The (11-20) surface of Li2BaCaP2 [P-3m1] (8.8 Å film) was studied in r2SCAN, where its ionization potential (IP) equals 3.28 eV. The neutral bismuth vacancy (next to 3 I, 2 S and 1 Te) in a sheet of Bi₂STeI₂ (36-atom cell) was studied in AM05 (remark: doubtful), where its ionization potential (IP) equals 5.39 eV. Within HSE06, the (100) surface of Sr2GaNbO6 [I4/m] (11.1 Å film) is found to have an ionization potential (IP) of 6.87 eV. Within LDA, SrAg₂Te₂ (001) [C2/c, no. 15] (10.1 Å film) is found to have an ionization potential (IP) of 4.81 eV. The (11-20) surface of MoAlN2 [P3m1] (6.0 Å film) was studied in r2SCAN, where its ionization potential (IP) equals 3.82 eV. The (001) surface of BeTlCl3 [C2/m] (10.5 Å film) was studied in PBEsol, where its ionization potential (IP) equals 6.91 eV. ordered NaCl₀.₈Br₀.₂ (010) [C2/m, no. 12] (8.0 Å film) was studied in HSE06, where its ionization potential (IP) equals 7.02 eV. Within mBEEF, a 2D sheet of CaS₂C₂O₆F₆ [R3̄, no. 148] (1 layer) is found to have an ionization potential (IP) of 8.64 eV. cesium ozonide (100) [P2₁/c, no. 14] (11.6 Å film) was studied in r2SCAN, where its ionization potential (IP) equals 3.86 eV. Within PBEsol, Rb₂HgGeSe₄ (100) [I4̄, no. 82] (11.6 Å film) is found to have an ionization potential (IP) of 5.29 eV. Within PBEsol, K₂PtAs₂ (100) [Cmcm, no. 63] (6.3 Å film) is found to have an ionization potential (IP) of 1.38 eV. Within WC, a (101̄1)-oriented slab of Na₂Li₂PbSb₂ (about 8 Å thick (on the ordered crystal's own axes), with Cu for the outermost Li) is found to have an ionization potential (IP) of 3.74 eV. A 2D sheet of Sn₃S₄Se₂ [R3, no. 146] (2 layers) was studied in HSE06+D3 (remark: doubtful), where its ionization potential (IP) equals 6.74 eV. Within PBEsol, Mg₃Se₂Te (010) [Cc, no. 9] (6.5 Å film) is found to have an ionization potential (IP) of 5.86 eV. Within TASK, MgBi₂O₄ (010) [C2/m, no. 12] (8.4 Å film) is found to have an ionization potential (IP) of 5.21 eV. MnGe₄Se₅ (100) [I4, no. 79] (8.7 Å film) was studied in optPBE-vdW, where its ionization potential (IP) equals 4.29 eV. Within AM05, the (11-20) surface of YCuSe2 [P3m1] (4.0 Å film) is found to have an ionization potential (IP) of 5.05 eV. K₃BP₂ (110) [C2/c, no. 15] (12.3 Å film) was studied in HISS, where its ionization potential (IP) equals 3.31 eV. The (100) surface of Ca4BiTe2Br [I4/mmm] (15.7 Å film) was studied in rev-vdW-DF2, where its ionization potential (IP) equals 4.29 eV. A sheet of ZrBrCl was studied in PBEsol (remark: doubtful), where its ionization potential (IP) equals 4.00 eV. AgCdAlTe₃ (010) [Cm, no. 8] (11.1 Å film) was studied in HISS+SOC, where its ionization potential (IP) equals 5.85 eV. Within PBEsol, the (110) surface of K2NaCrF6 [Fm-3m] (5.8 Å film) is found to have an ionization potential (IP) of 4.23 eV. MgSnGe₂O₆ (001) [C2/c, no. 15] (10.7 Å film) was studied in r2SCAN, where its ionization potential (IP) equals 6.23 eV. In₃P₂As (100) [Pmn2₁, no. 31] (4.2 Å film) was studied in TASK, where its ionization potential (IP) equals 5.53 eV. The (100) surface of SrSeO3 [P21/m] (12.6 Å film) was studied in r2SCAN, where its ionization potential (IP) equals 5.37 eV. CdSn₃Se₄ (101̄0) [R3̄m, no. 166] (3.6 Å film) was studied in HSE06, where its ionization potential (IP) equals 5.00 eV. Cs₂MgI₄ (100) [I4/mmm, no. 139] (5.8 Å film) was studied in TASK, where its ionization potential (IP) equals 5.51 eV. Within rMS-RPBEl, InAlBP₃ (112̄0) [P3m1, no. 156] (7.4 Å film) is found to have an ionization potential (IP) of 5.24 eV. Within r2SCAN+D4, Mg₂ZnS₂Se (100) [Cmc2₁, no. 36] (11.9 Å film) is found to have an ionization potential (IP) of 6.20 eV. MgBe₂P₂ (112̄0) [P3̄m1, no. 164] (7.3 Å film) was studied in PBEsol, where its ionization potential (IP) equals 4.99 eV. Within PBEsol, MgAg₂SiTe₄ (100) [I4̄2m, no. 121] (15.7 Å film) is found to have an ionization potential (IP) of 5.47 eV. Within PBEsol+D3, a 2D sheet of InSiTe₃ [P3̄1m, no. 162] (1 layer) is found to have an ionization potential (IP) of 5.24 eV.